r2SCAN-D4/SMD//B3LYP-D4 with no outer waters and a literature proton hydration energy gives the aqueous [Fe(C$_3$H$_4$N$_2$)(H$_2$O)$_5$]³⁺/²⁺ couple (ligand, in any protonation state: pyrazole) (remark: the same calculation in ωB97M-V/SMD missed its lab check; the method's mean absolute error on like measurements is 0.26 V) a standard redox potential (vs. SHE) of 1.05 V.

r2SCAN-D4/SMD//B3LYP-D4 with 12 explicit outer waters gives the aqueous half-reaction [Sn(C6H6O7)(OH)2(H2O)2] + 2 e⁻ ⇌ [Sn(C6H4O7)(H2O)]²⁻ + 3 H2O (ligand, in any protonation state: citrate) (remark: the method's mean absolute error on like measurements is 0.30 V) a standard redox potential (vs. SHE) of -0.05 V.

r2SCAN-D4/SMD//B3LYP-D4 with no outer waters predicts that the aqueous half-reaction [GeCl$_2$(OH)$_2$(H$_2$O)] + 2 H⁺ + 2 e⁻ ⇌ [GeCl$_2$(H$_2$O)] + 2 H$_2$O (remark: the same calculation in ωB97M-V/SMD missed its lab check; the method's mean absolute error on like measurements is 0.26 V) has a standard redox potential (vs. SHE) of -0.09 V.

PBE0-D3(BJ)/SMD//B3LYP-D4 with 12 explicit outer waters predicts that the aqueous reduction [Cu(H$_2$PO$_4$)$_2$(H$_2$O)$_3$] + e⁻ → [Cu(H$_2$PO$_4$)$_2$(H$_2$O)]⁻ + 2 H$_2$O (ligand, in any protonation state: phosphate) (remark: the method's mean absolute error on like measurements is 0.19 V) has a standard redox potential (vs. SHE) of -0.09 V.

ωB97M-V/SMD//B3LYP-D4 with 12 explicit outer waters gives the 0/−1 couple [WO$_2$F(OH)(H$_2$O)$_2$]/[WOF(OH)$_3$]⁻ in water, with H$_2$O released (remark: the method's mean absolute error on like measurements is 0.19 V) a standard redox potential (vs. SHE) of -0.62 V.

ωB97M-V/SMD//B3LYP-D4 with 12 explicit outer waters predicts that the aqueous half-reaction [TiCl(OH)4(H2O)]⁻ + e⁻ ⇌ [TiCl(OH)4(H2O)]²⁻ (remark: the method's mean absolute error on like measurements is 0.19 V) has a standard redox potential (vs. SHE) of -0.66 V.